{"formula": "GaAs", "sg": "F-43m, No. 216", "case": "V_Ga at the As core of the full 60° dislocation, Burgers vector 1/2⟨110⟩, line along ⟨110⟩, glide plane (111), core structure: glide set, with a 5/7 ring and a single period, one defect per 16.0 Å of line", "xc": "HSE06 on r2SCAN geometries", "remark": "the same calculation in r2SCAN missed its lab check in Si; includes the potential of a charged line, which depends on the cell", "dislocation binding energy with the Fermi level at the middle of the band gap, positive if attractive, defect charge -2 in the bulk and +1 at the dislocation core [eV]": 2.14, "dislocation binding energy of the defect with charge +1, positive if attractive [eV]": 2.64, "dislocation binding energy of the defect with charge -1, positive if attractive [eV]": 2.31}
{"formula": "ZnO", "case": "Cu_{Zn}-S_{O} pair, charge +1, spin 1, about Cs symmetry, nucleus: S with 1 Cu at 2.24 Å and 3 Zn at 2.29 Å, part of the defect, 2.24 Å from the atom with the most spin", "xc": "DD-PBE0 on HSE06 geometries", "³³S NQCC [MHz]": -24.5, "Voronoi atomic spin population ρ [electrons]": 0.375}
{"formula": "clean Pd(111) surface", "case": "F atom (bonded to 3 Pd of the surface; one of 2 alike) of reacted ClF3 (split into Cl (on Pd) and 3 × F (on Pd)), surface concentration Γ = 0.95 nm⁻²", "xc": "r2SCAN ΔSCF on r2SCAN+rVV10 geometries", "remark": "not checked against measurements; other products may be lower", "ΔE_B(F 1s) + Φ(adsorbate-free surface), relative to the average over 3 F bonded to Cl in gaseous ClF3 [eV]": -6.01, "initial-state part of the F 1s shift (relative to F bonded to Cl in gaseous ClF3, a mean over 3 such atoms, after adding the adsorbate-free surface's work function) [eV]": -2.22, "final-state (screening) part of the F 1s shift (relative to F bonded to Cl in gaseous ClF3, a mean over 3 such atoms, after adding the adsorbate-free surface's work function) [eV]": -3.79}
{"formula": "F occupying the oxygen site in a-InGaZnO4 cooled from the melt at 3 K/ps", "xc": "HSE06 (relaxed in HSE06)", "remark": "a learned potential made the glass; not checked against measurements; some of the neutral vacancies are shallow in r2SCAN, and may ionise in a larger cell", "standard deviation over sites of the Fermi level, counted upwards from the conduction band minimum, at which the ion takes two electrons and parts into a neutral O vacancy and a distant ion (charge +1) [eV]": 0.21}
{"formula": "fluorinated monoclinic HfO2(-111), with 18.3 F per nm², after adding 6.1 HF per nm²", "case": "one impact of a neutral 50 eV Ar atom, incident along the normal, on a line that passes 1.12 Å from H 2.2 Å below the top and 0.58 Å from O 2.9 Å below the top, slab at 0 K, depths below the host's highest atom, negative above it", "xc": "r2SCAN molecular dynamics", "remark": "one trajectory, not a mean", "distance between the projectile and the closest atom at time 0.8 fs [Å]": 3.26, "distance between the projectile and the closest atom at time 5 fs [Å]": 2.92, "distance between the projectile and the closest atom at time 9.2 fs [Å]": 2.71, "distance between the projectile and the closest atom at time 13.4 fs [Å]": 2.64, "distance between the projectile and the closest atom at time 17.6 fs [Å]": 2.74, "distance between the projectile and the closest atom at time 21.8 fs [Å]": 2.60}
{"formula": "a-InGaZnO (In:Ga:Zn = 2:1:2)", "case": "O atom (bonded to 2 Ga and 1 Zn; 3.17 Å from the defect) at interstitial H (charge -1; as H on metal; nearest metals Zn at 1.7 Å, Ga at 2.0 Å, Zn at 2.0 Å, Ga at 3.1 Å and Zn at 3.2 Å)", "xc": "HSE06 on r2SCAN geometries", "remark": "such values missed their lab check; a learned potential made the glass; usually not the lowest form at this charge", "¹⁷O QCC (C_Q) [MHz]": 5.15}
{"formula": "a-InGaZnO (In:Ga:Zn = 5:1:6)", "case": "In atom (bonded to 4 O and 1 H; to 5 O without the defect; 1.88 Å from the defect) at an O vacancy holding one H (charge -1; as H on metal; the missing O was bonded to 2 In and 1 Ga; nearest metals Ga at 1.6 Å, In at 1.7 Å, In at 2.4 Å, Zn at 3.3 Å and Zn at 3.7 Å)", "xc": "HSE06 on r2SCAN geometries", "remark": "such values missed their lab check, which had only other elements; a learned potential made the glass; it may ionize in a larger cell; metals trap two of the electrons, and in HSE06 such forms are almost never as stable as charge +1", "nuclear quadrupole interaction constant C_Q(¹¹⁵In) [MHz]": 264}
{"formula": "hydroxylated α-Al2O3(0001), with 15.3 bridging OH per nm²", "case": "O atom (in C4H10AlO4; bonded to 2 O) of the adsorbed product of the step O-AlMe(OiPr)* + O3 → O-AlMe(OCMe2-OOOH)* (earlier: AlMe2(OiPr) monomer binds at O-H and loses Me as CH4), coverage 0.73 per nm²", "xc": "r2SCAN+rVV10", "remark": "the product may have lower forms", "d_min(O–O) [Å]": 1.42, "longest O-O bond distance [Å]": 1.45, "height z (z = 0 at the top heavy atom of the adsorbate-free surface) [Å]": 3.5}
{"formula": "bare WC(0001), ending in W", "case": "ordered monolayer of the phosphonic acid C12H27O3P (R-PO(OH)2 → RPO3H* + ½ H2, R = dodecyl), 4.55 molecules per nm², 1 per cell", "xc": "rev-vdW-DF2", "remark": "this kind of calculation missed its lab check; such changes were mostly too negative", "work function change upon coating [eV]": -2.88}
{"formula": "gas-phase dissociation ScCl2(NHtBu)⁻ → ScCl2⁻ + NHtBu", "xc": "ωB97M-V//ωB97X-D3(BJ)", "remark": "not checked against measurements", "D(0 K) [eV]": 3.73}
{"formula": "gallium zinc oxide (amorphous, 1 Ga per 5 Zn)", "case": "O atom (bonded to 1 Ga and 3 Zn at 1.82 to 2.12 Å), quenched structure 5, no defects", "xc": "r2SCAN meta-GGA", "remark": "such values missed their lab check; a learned potential made the glass", "¹⁷O QCC (C_Q) [MHz]": -3.67, "electric field gradient asymmetry parameter": 0.27}
{"formula": "α-quartz SiO2", "sg": "P3221, No. 154", "case": "Mg_{Si}-Li_{i} pair, minimum-energy configuration at every charge state", "xc": "HSE06 hybrid DFT", "remark": "the spin is unsure; the supercell may bias an open shell's anisotropy; not checked against measurements", "lowest eigenvalue of the elastic dipole tensor in charge state +1, with the Fermi level at the VBM (positive for lattice expansion) [eV]": 0.5, "P_2 (principal elastic dipole components ordered P_1 ≤ P_2 ≤ P_3, positive = expansive), q = +1, E_F = E_VBM [eV]": 2.9, "most positive principal value of the elastic dipole tensor for charge state +1, Fermi level pinned at the VBM (positive for an expansive defect) [eV]": 8.8}
{"formula": "polar o-ZrO2 co-doped on the cation sublattice with Y (6.25%) and W (3.12%)", "case": "fully relaxed, one Zr29Y2WO64 SQS, uniform switching through the tetragonal P4_2/nmc structure", "xc": "r2SCAN+rVV10", "transition-state cell volume normalised by the number of cation sites [Å³]": 34.34, "computed band gap E_g (at the transition state) [eV]": 3.2}
{"formula": "N at the coincidence interface of Cu(111) with N-terminated wurtzite AlN(000-1)", "case": "0.72 nm² of interface per solute atom, surface cell ratio 13:9, relative rotation 13.9°, residual AlN strain -2.2% / -2.2%", "xc": "DFT (PBEsol)", "remark": "not checked against measurements; an idealized interface, with no sites tried inside the AlN; the cell's two interfaces act on each other across the thin layer", "lowest segregation energy, referenced to an interstitial site in bulk Cu (negative values favour segregation) [eV]": -0.56}
{"formula": "reaction Ni(Me-amd)2(g) + 2 Al(CH3)3(g) → Ni(s) + 2 Al(Me-amd)(CH3)2(g) + C2H6(g)", "case": "Me-amd: N,N'-dimethylacetamidinate", "xc": "ωB97M(2) with measured sublimation enthalpies", "remark": "the same calculation in ωB97M-V missed its lab check", "ΔH_298K for the reaction [eV]": -3.87}
{"formula": "gaseous TiCl(OH)3", "case": "name: chlorotrihydroxotitanium", "xc": "G0W0@ωB97X-D3(BJ)//ωB97X-D3(BJ)", "remark": "not checked against measurements", "BE of occupied level 1 (levels counted from the highest, degeneracies grouped) [eV]": 11.2, "BE of occupied level 2 (levels counted from the highest, degeneracies grouped) [eV]": 12.3, "BE of occupied level 3 (levels counted from the highest, degeneracies grouped) [eV]": 12.4, "BE of occupied level 4 (levels counted from the highest, degeneracies grouped) [eV]": 12.8, "BE of occupied level 5 (levels counted from the highest, degeneracies grouped) [eV]": 13.3, "BE of occupied level 6 (levels counted from the highest, degeneracies grouped) [eV]": 17.3}